DFT results

formula, symmetry, method, result
hexagonal InScO₃, No. 194, LDA, hole mass (harmonic mean over directions) 1.373 m_e
monoclinic MoSeO₄, No. 10, PBEsol, shortest distance from Se to its first shell of neighbours 2.037 Å; longest distance from Se to its first shell of neighbours 2.089 Å